Computed values

Within DFT (PBE), a neutral Se vacancy (site 3 of 5) in Cd8Se5Te3 (Cm) (32-atom cell) is found to have a theoretical widest gap in the density of states around EF of 0.535 eV and a theoretical ε(lowest unoccupied) − ε(highest occupied) of 0.535 eV.
Within DFT (PBEsol), ZrSe2 (Pca21) is found to have a unit cell dimension a of 6.674 angstrom, a lattice parameter b of 6.336 angstrom and a unit cell dimension c of 6.381 angstrom.
Within DFT (r2SCAN), Sn substituting for Ga in InGa3Sb4 (P-43m) (1 in 12) is found to have a theoretical ε(lowest unoccupied) − ε(highest occupied) of 0.000 eV.
The (100) surface of MnP-type PtGe (Pnma) (11.5 Å film) was studied in DFT (PBE) (remark: doubtful), where its mean density of states in a window of roughly ±0.2 eV centred on EF equals 0.313 states/eV per atom.
Within DFT (PBEsol), the (001) ε-AuSn2 surface (11.8 Å film) is found to have a WF of 4.4 eV.
CdZrS3 (R-3c) was studied in DFT (LDA), where its volume per atom equals 21 Å^3/atom.
Within DFT (PBEsol), TiNbGe4 (F222) is found to have a mean density of states in a window of roughly ±0.2 eV centred on EF of 0.331 states/eV per atom.
the (10-10) 2H-gallium(III) antimonide surface (11.2 Å film) was studied in LAK, where its electron affinity χ equals 3.9 eV. In experiments on GaSb (F-43m), the electron affinity is 4.06 eV (approximate value).
Within MACE-MPA-0 (machine-learned potential), Li16Nb2P8O (R-3) is found to have a volume per atom of 16 Å^3/atom.
Within r²SCAN+rVV10, an atomically thin sheet of Y2GeI2 (R-3m) (2 layers) is found to have an electron affinity χ of 4.3 eV.
A substitutional tin impurity at the manganese site (Sn_Mn) in InMnO3 (P6_3/mmc) (12.5% Sn) was studied in hybrid DFT (HSE06) (remark: not the ground state), where its net spin magnetic moment per cell equals 29 μ_B and its maximum local spin moment equals 3.514 μ_B.
Within DFT (PBE), the (11-20) TaNb3Mo2 surface (P-3m1) (9.1 Å film) is found to have a WF of 4.6 eV.